Relaxed structures from a DFT study of Sb on Ga's site in GaP (F-43m)

They can include metastable forms and reference structures, such as a clean host or a free molecule. Learned potentials proposed many of the starting structures, and made any amorphous part.

A periodic cell (Ga127P128Sb, charge +2), relaxed in DD-r2SCAN (10.7% exact exchange):
256
Lattice="-10.8878 10.8878 10.8878 10.8878 -10.8878 10.8878 10.8878 10.8878 -10.8878" pbc="T T T"
Ga 10.837 8.114 -8.114
Ga 8.113 10.838 -8.114
P 6.8 6.801 -6.801
P 12.256 6.796 -6.796
P 9.523 9.524 -6.783
P 6.796 12.257 -6.796
Ga 5.438 5.438 -5.438
Ga 10.88 5.435 -5.435
Ga 8.151 8.151 -5.424
Ga 5.434 10.881 -5.435
P 6.806 4.083 -4.083
P 12.249 4.082 -4.082
P 4.082 6.806 -4.083
P 9.527 6.802 -4.078
P 6.801 9.527 -4.078
P 4.081 12.249 -4.082
Ga 5.456 2.72 -2.72
Ga 10.886 2.721 -2.721
Ga 16.311 2.737 -2.737
Ga 8.165 5.441 -2.717
Ga 13.604 5.447 -2.723
Ga 2.72 5.457 -2.72
Ga 5.44 8.165 -2.717
Ga 10.885 8.164 -2.715
Ga 2.721 10.886 -2.721
Ga 8.164 10.885 -2.715
Ga 5.447 13.604 -2.723
Ga 2.736 16.312 -2.737
P 1.437 1.437 -1.437
P 6.812 1.362 -1.362
P 12.246 1.361 -1.361
P 17.671 1.364 -1.364
P 4.091 4.092 -1.369
P 9.528 4.083 -1.36
P 14.965 4.086 -1.361
P 1.361 6.813 -1.362
P 6.806 6.806 -1.361
P 12.248 6.805 -1.36
P 4.082 9.528 -1.36
P 9.526 9.527 -1.359
P 1.361 12.247 -1.361
P 6.804 12.248 -1.36
P 4.085 14.965 -1.361
P 1.363 17.671 -1.364
Sb 0 0 0
Ga 5.469 0 0
Ga 10.887 0 0
Ga 16.306 0 0
Ga 8.173 2.724 0.003
Ga 13.602 2.724 -0.003
Ga 2.773 2.774 0.05
Ga 10.887 5.444 0
Ga -0.001 5.469 0
Ga 5.453 5.453 0.007
Ga 2.723 8.173 0.003
Ga 8.166 8.167 0.002
Ga -0.001 10.888 0
Ga 5.443 10.888 0
Ga 2.723 13.602 -0.003
Ga -0.001 16.307 0
P 1.437 -1.437 1.437
P 6.812 -1.362 1.362
P 12.246 -1.361 1.361
P 17.671 -1.364 1.364
P -1.438 1.437 1.437
P 4.104 1.364 1.364
P 9.528 1.361 1.361
P 14.962 1.362 1.362
P 1.363 4.105 1.364
P 6.81 4.086 1.361
P 12.247 4.083 1.36
P -1.362 6.813 1.362
P 4.085 6.81 1.361
P 9.527 6.805 1.36
P 1.361 9.529 1.361
P 6.805 9.527 1.36
P -1.362 12.247 1.361
P 4.082 12.247 1.36
P 1.361 14.963 1.362
P -1.364 17.671 1.364
Ga 5.456 -2.72 2.72
Ga 10.886 -2.721 2.721
Ga 16.311 -2.737 2.737
Ga 8.173 0.003 2.724
Ga 13.602 -0.003 2.724
Ga 5.463 2.737 2.737
Ga 10.889 2.721 2.721
Ga 16.319 2.72 2.72
Ga 8.171 5.447 2.723
Ga 13.61 5.441 2.717
Ga -2.721 5.457 2.72
Ga 2.736 5.464 2.737
Ga 0.002 8.173 2.724
Ga 5.447 8.171 2.723
Ga 10.89 8.164 2.715
Ga -2.722 10.886 2.721
Ga 2.721 10.89 2.721
Ga 8.164 10.891 2.715
Ga -0.003 13.602 2.724
Ga 5.44 13.61 2.717
Ga -2.737 16.312 2.737
Ga 2.72 16.319 2.72
Ga 2.773 0.05 2.774
Ga 0.049 2.774 2.774
P 6.806 -4.083 4.083
P 12.249 -4.082 4.082
P 4.091 -1.369 4.092
P 9.528 -1.36 4.083
P 14.965 -1.361 4.086
P 1.363 1.364 4.105
P 6.81 1.361 4.086
P 12.247 1.36 4.083
P -1.37 4.092 4.092
P 4.087 4.087 4.087
P 9.526 4.082 4.082
P 14.969 4.083 4.083
P -4.083 6.806 4.083
P 1.36 6.81 4.086
P 6.805 6.805 4.082
P 12.248 6.802 4.077
P -1.361 9.528 4.083
P 4.081 9.526 4.082
P 9.525 9.526 4.075
P -4.082 12.249 4.082
P 1.36 12.247 4.083
P 6.801 12.249 4.077
P -1.361 14.965 4.086
P 4.082 14.97 4.083
Ga 5.438 -5.438 5.438
Ga 10.88 -5.435 5.435
Ga 8.165 -2.717 5.441
Ga 13.604 -2.723 5.447
Ga 10.887 0 5.444
Ga 8.171 2.723 5.447
Ga 13.61 2.717 5.441
Ga -5.439 5.438 5.438
Ga 5.449 5.449 5.449
Ga 10.895 5.435 5.435
Ga -2.717 8.165 5.441
Ga 2.722 8.171 5.447
Ga 8.167 8.168 5.431
Ga -5.435 10.881 5.435
Ga -0.001 10.888 5.444
Ga 5.434 10.895 5.435
Ga -2.723 13.604 5.447
Ga 2.716 13.61 5.441
Ga 2.72 -2.72 5.457
Ga -0.001 0 5.469
Ga 5.453 0.007 5.453
Ga -2.721 2.72 5.457
Ga 2.736 2.737 5.464
Ga 0.007 5.453 5.453
P 6.8 -6.801 6.801
P 12.256 -6.796 6.796
P 4.082 -4.083 6.806
P 9.527 -4.077 6.802
P 1.361 -1.362 6.813
P 6.806 -1.361 6.806
P 12.248 -1.36 6.805
P -1.362 1.362 6.813
P 4.085 1.361 6.81
P 9.527 1.36 6.805
P -4.083 4.083 6.806
P 1.36 4.086 6.81
P 6.805 4.082 6.805
P 12.248 4.078 6.802
P -6.801 6.801 6.801
P -1.362 6.806 6.806
P 4.081 6.805 6.805
P 9.518 6.796 6.796
P -4.078 9.527 6.802
P 1.359 9.527 6.805
P 6.796 9.519 6.796
P -1.36 12.248 6.805
P 4.077 12.249 6.802
P -6.797 12.257 6.796
Ga 10.837 -8.114 8.114
Ga 10.937 8.114 8.114
Ga -8.114 10.838 8.114
Ga 8.113 10.938 8.114
Ga 8.151 -5.424 8.151
Ga 5.44 -2.717 8.165
Ga 10.885 -2.715 8.164
Ga 2.723 0.003 8.173
Ga 8.166 0.002 8.167
Ga 0.002 2.724 8.173
Ga 5.447 2.723 8.171
Ga 10.89 2.715 8.164
Ga -2.717 5.441 8.165
Ga 2.722 5.447 8.171
Ga 8.167 5.431 8.168
Ga -5.425 8.151 8.151
Ga 0.001 8.167 8.167
Ga 5.431 8.168 8.167
Ga -2.715 10.885 8.164
Ga 2.714 10.891 8.164
P 9.523 -6.783 9.524
P 6.801 -4.077 9.527
P 4.082 -1.36 9.528
P 9.526 -1.359 9.527
P 1.361 1.361 9.529
P 6.805 1.36 9.527
P -1.361 4.083 9.528
P 4.081 4.082 9.526
P 9.525 4.075 9.526
P -4.078 6.802 9.527
P 1.359 6.805 9.527
P 6.796 6.796 9.519
P -6.784 9.524 9.524
P -1.359 9.527 9.527
P 4.074 9.526 9.526
P 9.45 9.451 9.45
Ga 8.113 -8.114 10.838
Ga -8.114 8.114 10.838
Ga 5.434 -5.435 10.881
Ga 2.721 -2.721 10.886
Ga 8.164 -2.715 10.885
Ga -0.001 0 10.888
Ga 5.443 0 10.888
Ga -2.722 2.721 10.886
Ga 2.721 2.721 10.89
Ga 8.164 2.715 10.891
Ga -5.435 5.435 10.881
Ga -0.001 5.444 10.888
Ga 5.434 5.435 10.895
Ga 8.113 8.114 10.938
Ga -2.715 8.164 10.885
Ga 2.714 8.164 10.891
P 4.081 -4.082 12.249
P 1.361 -1.361 12.247
P 6.805 -1.36 12.248
P -1.362 1.361 12.247
P 4.082 1.36 12.247
P -4.082 4.082 12.249
P 1.36 4.083 12.247
P 6.801 4.078 12.248
P -1.36 6.805 12.248
P 4.077 6.802 12.249
P 6.796 -6.796 12.257
P -6.797 6.796 12.257
Ga 5.447 -2.723 13.604
Ga 2.723 -0.003 13.602
Ga -0.003 2.724 13.602
Ga 5.44 2.717 13.61
Ga -2.723 5.447 13.604
Ga 2.716 5.441 13.611
P 4.085 -1.361 14.965
P 1.361 1.362 14.963
P -1.361 4.086 14.965
P 4.082 4.083 14.97
Ga 2.736 -2.737 16.312
Ga -0.001 0 16.307
Ga -2.737 2.737 16.312
Ga 2.72 2.72 16.319
P 1.363 -1.364 17.671
P -1.364 1.364 17.671

A periodic cell (Ga127P128Sb, charge +1, net moment 1 μB), relaxed in DD-r2SCAN (10.7% exact exchange):
256
Lattice="-10.8878 10.8878 10.8878 10.8878 -10.8878 10.8878 10.8878 10.8878 -10.8878" pbc="T T T"
Ga 10.863 8.114 -8.113
Ga 8.113 10.863 -8.113
P 6.803 6.803 -6.803
P 12.255 6.782 -6.782
P 9.524 9.525 -6.793
P 6.781 12.255 -6.782
Ga 5.441 5.442 -5.441
Ga 10.884 5.427 -5.427
Ga 8.157 8.158 -5.432
Ga 5.427 10.884 -5.427
P 6.808 4.084 -4.084
P 12.249 4.075 -4.074
P 4.084 6.808 -4.084
P 9.527 6.803 -4.079
P 6.802 9.527 -4.079
P 4.074 12.249 -4.074
Ga 5.454 2.723 -2.723
Ga 10.886 2.717 -2.717
Ga 16.32 2.73 -2.73
Ga 8.166 5.443 -2.718
Ga 13.606 5.444 -2.721
Ga 2.723 5.454 -2.723
Ga 5.443 8.167 -2.718
Ga 10.886 8.165 -2.718
Ga 2.717 10.886 -2.717
Ga 8.164 10.886 -2.718
Ga 5.444 13.606 -2.721
Ga 2.729 16.32 -2.729
P 1.488 1.488 -1.488
P 6.808 1.362 -1.361
P 12.248 1.359 -1.359
P 17.68 1.363 -1.363
P 4.105 4.106 -1.367
P 9.527 4.082 -1.36
P 14.967 4.085 -1.36
P 1.361 6.809 -1.361
P 6.812 6.813 -1.361
P 12.247 6.805 -1.36
P 4.082 9.527 -1.36
P 9.528 9.529 -1.36
P 1.358 12.248 -1.359
P 6.805 12.248 -1.36
P 4.084 14.967 -1.36
P 1.362 17.681 -1.363
Sb -0.001 0 0
Ga 5.457 0 0
Ga 10.887 0 0
Ga 16.317 0 0
Ga 8.169 2.723 0.002
Ga 13.606 2.723 -0.001
Ga 2.773 2.774 0.025
Ga 10.887 5.444 0
Ga -0.001 5.458 0
Ga 5.46 5.46 0.004
Ga 2.722 8.169 0.002
Ga 8.17 8.171 0.002
Ga -0.001 10.888 0
Ga 5.443 10.888 0
Ga 2.722 13.606 -0.001
Ga -0.001 16.318 0
P 6.808 -1.362 1.362
P 12.248 -1.359 1.359
P 17.68 -1.363 1.363
P 4.094 1.363 1.363
P 9.526 1.359 1.359
P 14.966 1.362 1.362
P 1.362 4.095 1.363
P 6.808 4.085 1.361
P 12.248 4.082 1.36
P -1.362 6.809 1.362
P 4.084 6.808 1.361
P 9.527 6.805 1.361
P 1.358 9.527 1.359
P 6.805 9.528 1.361
P -1.36 12.248 1.359
P 4.082 12.248 1.36
P 1.361 14.967 1.362
P -1.364 17.681 1.363
P 1.488 -1.488 1.489
P -1.489 1.488 1.489
Ga 5.454 -2.723 2.724
Ga 10.886 -2.717 2.718
Ga 16.32 -2.73 2.73
Ga 8.169 0.001 2.723
Ga 13.606 -0.001 2.723
Ga 5.455 2.73 2.73
Ga 10.888 2.717 2.718
Ga 16.321 2.723 2.724
Ga 8.169 5.444 2.721
Ga 13.608 5.443 2.719
Ga -2.724 5.454 2.724
Ga 2.729 5.455 2.73
Ga 0.001 8.169 2.723
Ga 5.444 8.169 2.721
Ga 10.888 8.165 2.719
Ga -2.718 10.886 2.718
Ga 2.716 10.889 2.718
Ga 8.164 10.889 2.719
Ga -0.002 13.606 2.723
Ga 5.443 13.609 2.719
Ga -2.73 16.32 2.73
Ga 2.723 16.321 2.724
Ga 2.773 0.024 2.774
Ga 0.024 2.774 2.774
P 6.808 -4.085 4.085
P 12.249 -4.075 4.075
P 4.105 -1.368 4.106
P 9.527 -1.36 4.083
P 14.967 -1.36 4.085
P 1.362 1.363 4.095
P 6.808 1.36 4.086
P 12.247 1.36 4.083
P -1.368 4.106 4.106
P 4.084 4.084 4.085
P 9.525 4.075 4.075
P 14.966 4.084 4.085
P -4.085 6.808 4.085
P 1.36 6.808 4.085
P 6.803 6.803 4.08
P 12.247 6.803 4.08
P -1.361 9.527 4.083
P 4.074 9.526 4.075
P 9.525 9.526 4.079
P -4.075 12.249 4.075
P 1.359 12.248 4.083
P 6.802 12.248 4.08
P -1.361 14.967 4.085
P 4.084 14.967 4.085
Ga 5.441 -5.442 5.442
Ga 10.884 -5.428 5.428
Ga 8.166 -2.719 5.444
Ga 13.606 -2.721 5.445
Ga 10.887 0 5.444
Ga 8.169 2.721 5.445
Ga 13.608 2.719 5.444
Ga -5.443 5.442 5.442
Ga 5.445 5.446 5.446
Ga 10.891 5.427 5.428
Ga -2.719 8.167 5.444
Ga 2.72 8.169 5.445
Ga 8.164 8.164 5.434
Ga -5.428 10.884 5.428
Ga -0.001 10.888 5.444
Ga 5.427 10.891 5.428
Ga -2.722 13.606 5.445
Ga 2.718 13.609 5.444
Ga 2.723 -2.723 5.455
Ga -0.001 0 5.458
Ga 5.46 0.003 5.461
Ga -2.724 2.723 5.455
Ga 2.729 2.73 5.456
Ga 0.003 5.46 5.461
P 6.803 -6.803 6.804
P 12.255 -6.782 6.782
P 4.084 -4.085 6.809
P 9.527 -4.08 6.803
P 1.361 -1.362 6.809
P 6.812 -1.362 6.814
P 12.247 -1.36 6.806
P -1.363 1.362 6.809
P 4.084 1.36 6.809
P 9.527 1.36 6.806
P -4.085 4.084 6.809
P 1.36 4.085 6.809
P 6.803 4.079 6.804
P 12.247 4.079 6.803
P -6.804 6.803 6.804
P -1.362 6.813 6.813
P 4.079 6.803 6.804
P 9.519 6.782 6.782
P -4.08 9.527 6.803
P 1.36 9.528 6.806
P 6.781 9.52 6.782
P -1.361 12.248 6.806
P 4.079 12.248 6.803
P -6.783 12.255 6.782
Ga 10.863 -8.114 8.114
Ga 10.912 8.114 8.114
Ga -8.114 10.863 8.114
Ga 8.113 10.912 8.114
Ga 8.157 -5.432 8.158
Ga 5.443 -2.719 8.167
Ga 10.886 -2.719 8.165
Ga 2.722 0.001 8.17
Ga 8.17 0.001 8.171
Ga 0.001 2.723 8.17
Ga 5.444 2.721 8.17
Ga 10.889 2.718 8.165
Ga -2.719 5.443 8.167
Ga 2.72 5.444 8.17
Ga 8.164 5.433 8.165
Ga -5.433 8.158 8.158
Ga 0.001 8.171 8.171
Ga 5.433 8.164 8.165
Ga -2.719 10.886 8.165
Ga 2.718 10.889 8.165
P 9.398 9.399 9.399
P 9.524 -6.793 9.525
P 6.802 -4.08 9.528
P 4.082 -1.36 9.528
P 9.528 -1.361 9.529
P 1.358 1.359 9.527
P 6.805 1.36 9.528
P -1.361 4.082 9.528
P 4.074 4.075 9.527
P 9.525 4.079 9.526
P -4.08 6.803 9.528
P 1.36 6.805 9.528
P 6.781 6.782 9.52
P -6.794 9.525 9.525
P -1.361 9.529 9.529
P 4.078 9.526 9.526
Ga 8.113 -8.114 10.864
Ga 5.427 -5.428 10.885
Ga 2.717 -2.717 10.887
Ga 8.164 -2.719 10.887
Ga -0.001 0 10.888
Ga 5.443 0 10.888
Ga -2.718 2.717 10.887
Ga 2.716 2.717 10.89
Ga 8.164 2.718 10.89
Ga -5.428 5.427 10.885
Ga -0.001 5.444 10.888
Ga 5.427 5.427 10.892
Ga -8.114 8.114 10.864
Ga 8.113 8.114 10.913
Ga -2.719 8.165 10.887
Ga 2.718 8.165 10.89
P 4.074 -4.075 12.25
P 1.358 -1.359 12.249
P 6.805 -1.36 12.248
P -1.36 1.359 12.249
P 4.082 1.36 12.249
P -4.075 4.075 12.25
P 1.359 4.082 12.249
P 6.802 4.079 12.249
P -1.361 6.805 12.248
P 4.079 6.803 12.249
P 6.781 -6.782 12.256
P -6.783 6.782 12.256
Ga 5.444 -2.721 13.607
Ga 2.722 -0.001 13.607
Ga -0.002 2.723 13.607
Ga 5.443 2.719 13.609
Ga -2.722 5.445 13.607
Ga 2.718 5.443 13.609
P 4.084 -1.36 14.968
P 1.361 1.362 14.967
P -1.361 4.085 14.968
P 4.084 4.084 14.967
Ga 2.729 -2.73 16.32
Ga -0.001 0 16.318
Ga -2.731 2.73 16.32
Ga 2.723 2.723 16.322
P 1.362 -1.363 17.681
P -1.364 1.363 17.681

A periodic cell (Ga127P128Sb), relaxed in DD-r2SCAN (10.7% exact exchange):
256
Lattice="-10.8878 10.8878 10.8878 10.8878 -10.8878 10.8878 10.8878 10.8878 -10.8878" pbc="T T T"
P 9.357 12.417 -9.358
Ga 10.884 8.113 -8.113
Ga 8.113 10.884 -8.114
P 6.805 6.805 -6.805
P 12.253 6.769 -6.769
P 9.525 9.525 -6.801
P 6.769 12.253 -6.769
Ga 5.444 5.445 -5.444
Ga 10.887 5.42 -5.42
Ga 8.163 8.164 -5.439
Ga 5.42 10.888 -5.421
P 6.809 4.086 -4.085
P 12.249 4.068 -4.068
P 4.085 6.81 -4.085
P 9.527 6.803 -4.081
P 6.802 9.528 -4.081
P 4.068 12.25 -4.068
Ga 5.45 2.725 -2.725
Ga 10.886 2.713 -2.713
Ga 16.326 2.724 -2.724
Ga 8.168 5.445 -2.72
Ga 13.608 5.443 -2.719
Ga 2.725 5.45 -2.725
Ga 5.445 8.168 -2.72
Ga 10.887 8.166 -2.722
Ga 2.713 10.887 -2.713
Ga 8.165 10.888 -2.722
Ga 5.442 13.608 -2.72
Ga 2.723 16.327 -2.724
P 1.532 1.533 -1.533
P 6.804 1.362 -1.362
P 12.25 1.357 -1.357
P 17.688 1.362 -1.362
P 4.118 4.119 -1.365
P 9.526 4.082 -1.359
P 14.968 4.085 -1.36
P 1.361 6.805 -1.362
P 6.819 6.82 -1.362
P 12.247 6.806 -1.361
P 4.081 9.527 -1.359
P 9.53 9.531 -1.362
P 6.805 12.248 -1.361
P 1.356 12.25 -1.357
P 4.084 14.969 -1.36
P 1.362 17.689 -1.362
Sb 0.002 0 0
Ga 5.447 0 0
Ga 10.887 0 0
Ga 16.327 0 0
Ga 8.165 2.722 0.001
Ga 13.609 2.722 0
Ga 2.774 2.774 0.003
Ga -0.001 5.447 0
Ga 10.887 5.444 0
Ga 5.467 5.467 0
Ga 2.722 8.166 0
Ga 8.174 8.175 0.001
Ga 0 10.888 0
Ga 5.443 10.888 0
Ga 2.722 13.61 0
Ga -0.001 16.328 0
P 6.805 -1.362 1.362
P 12.25 -1.357 1.357
P 17.688 -1.363 1.363
P 4.086 1.362 1.363
P 9.525 1.357 1.357
P 14.97 1.362 1.362
P 1.362 4.086 1.363
P 6.806 4.085 1.361
P 12.248 4.082 1.36
P -1.362 6.805 1.362
P 4.084 6.807 1.36
P 9.528 6.806 1.361
P 1.356 9.525 1.357
P 6.805 9.528 1.361
P 4.081 12.249 1.36
P -1.358 12.25 1.357
P 1.361 14.971 1.362
P -1.363 17.689 1.363
P 1.53 -1.532 1.532
Ga 5.45 -2.725 2.726
Ga 10.886 -2.713 2.713
Ga 16.326 -2.724 2.725
Ga 8.165 0 2.723
Ga 13.609 0 2.723
Ga 5.448 2.724 2.724
Ga 10.888 2.713 2.714
Ga 16.325 2.725 2.726
Ga 2.724 5.449 2.724
Ga 8.167 5.443 2.72
Ga 13.607 5.445 2.721
Ga -2.726 5.45 2.726
Ga 0 8.166 2.722
Ga 5.442 8.167 2.72
Ga 10.887 8.166 2.723
Ga -2.714 10.887 2.713
Ga 2.713 10.889 2.713
Ga 8.165 10.888 2.723
Ga -0.001 13.61 2.722
Ga 5.445 13.607 2.721
Ga -2.725 16.327 2.724
Ga 2.725 16.325 2.726
Ga 2.773 0.003 2.774
Ga 0.002 2.773 2.774
P 6.809 -4.086 4.086
P 12.249 -4.068 4.068
P 4.118 -1.365 4.119
P 9.526 -1.36 4.082
P 14.968 -1.36 4.085
P 1.362 1.362 4.087
P 6.806 1.36 4.085
P 12.248 1.36 4.082
P -1.366 4.118 4.118
P 4.082 4.082 4.083
P 9.526 4.068 4.069
P 14.965 4.085 4.086
P -4.086 6.81 4.086
P 1.36 6.807 4.085
P 6.802 6.802 4.078
P 12.247 6.803 4.081
P -1.36 9.527 4.082
P 4.068 9.526 4.069
P 9.526 9.526 4.083
P -4.069 12.25 4.068
P 1.359 12.249 4.082
P 6.802 12.248 4.081
P -1.361 14.969 4.085
P 4.085 14.966 4.086
Ga 5.444 -5.445 5.445
Ga 10.887 -5.42 5.421
Ga 8.168 -2.72 5.446
Ga 13.608 -2.72 5.443
Ga -0.001 0 5.448
Ga 10.887 0 5.444
Ga 2.724 2.724 5.449
Ga 8.167 2.72 5.443
Ga 13.607 2.72 5.446
Ga -5.445 5.445 5.445
Ga 5.443 5.443 5.444
Ga 10.887 5.421 5.421
Ga -2.721 8.168 5.446
Ga 2.719 8.167 5.443
Ga 8.162 8.163 5.438
Ga -5.421 10.888 5.421
Ga -0.001 10.888 5.444
Ga 5.42 10.888 5.421
Ga -2.72 13.608 5.443
Ga 2.72 13.607 5.446
Ga 2.725 -2.725 5.451
Ga 5.467 0 5.467
Ga -2.726 2.725 5.451
Ga -0.001 5.467 5.467
P 6.805 -6.805 6.806
P 12.253 -6.769 6.769
P 4.085 -4.086 6.81
P 9.527 -4.081 6.803
P 1.361 -1.362 6.805
P 6.819 -1.362 6.82
P 12.247 -1.361 6.806
P -1.362 1.362 6.805
P 4.084 1.36 6.807
P 9.528 1.361 6.806
P -4.086 4.086 6.81
P 1.36 4.085 6.807
P 6.802 4.078 6.803
P 12.247 4.081 6.803
P -6.806 6.805 6.806
P -1.362 6.819 6.82
P 4.077 6.802 6.803
P 9.522 6.77 6.77
P -4.082 9.528 6.803
P 1.361 9.528 6.806
P 6.769 9.522 6.77
P -1.362 12.247 6.806
P 4.08 12.248 6.803
P -6.77 12.253 6.769
Ga 10.884 -8.113 8.113
Ga 10.89 8.115 8.115
Ga -8.114 10.885 8.114
Ga 8.114 10.891 8.115
Ga 8.163 -5.439 8.164
Ga 5.445 -2.72 8.168
Ga 10.887 -2.722 8.166
Ga 2.722 0 8.166
Ga 8.174 0.001 8.175
Ga 0 2.722 8.166
Ga 5.442 2.72 8.168
Ga 10.887 2.722 8.166
Ga -2.721 5.445 8.168
Ga 2.719 5.443 8.168
Ga 8.162 5.438 8.163
Ga -5.44 8.164 8.164
Ga 0 8.175 8.175
Ga 5.437 8.163 8.163
Ga -2.723 10.888 8.166
Ga 2.722 10.888 8.166
P 9.357 9.358 9.359
P 9.525 -6.801 9.525
P 6.802 -4.081 9.528
P 4.081 -1.36 9.527
P 9.53 -1.362 9.531
P 1.356 1.357 9.526
P 6.805 1.361 9.528
P -1.36 4.082 9.527
P 4.068 4.068 9.526
P 9.525 4.083 9.526
P -4.082 6.803 9.528
P 1.361 6.806 9.528
P 6.769 6.77 9.523
P -6.802 9.525 9.526
P -1.363 9.531 9.531
P 4.082 9.526 9.526
Ga 8.113 -8.114 10.885
Ga 5.42 -5.421 10.888
Ga 2.713 -2.713 10.887
Ga 8.165 -2.722 10.888
Ga -0.001 0 10.888
Ga 5.443 0 10.888
Ga -2.714 2.713 10.887
Ga 2.713 2.713 10.889
Ga 8.165 2.722 10.888
Ga -5.421 5.421 10.888
Ga -0.001 5.444 10.888
Ga 5.42 5.421 10.888
Ga -8.115 8.114 10.885
Ga 8.113 8.114 10.892
Ga -2.723 8.166 10.888
Ga 2.722 8.166 10.888
P 4.068 -4.068 12.25
P 6.805 -1.361 12.248
P 4.081 1.36 12.249
P -4.069 4.068 12.25
P 1.359 4.082 12.249
P 6.802 4.081 12.248
P -1.362 6.806 12.248
P 4.08 6.803 12.248
P 6.769 -6.77 12.253
P 1.356 -1.357 12.251
P -1.358 1.357 12.251
P -6.77 6.769 12.254
Ga 5.442 -2.72 13.608
Ga 2.722 0 13.61
Ga -0.001 2.722 13.61
Ga 5.445 2.72 13.608
Ga -2.72 5.443 13.608
Ga 2.72 5.445 13.608
P 4.084 -1.36 14.969
P 1.361 1.362 14.971
P -1.361 4.085 14.969
P 4.085 4.086 14.966
Ga 2.723 -2.724 16.327
Ga -0.001 0 16.328
Ga -2.725 2.724 16.327
Ga 2.725 2.725 16.325
P 1.362 -1.362 17.689
P -1.363 1.362 17.689
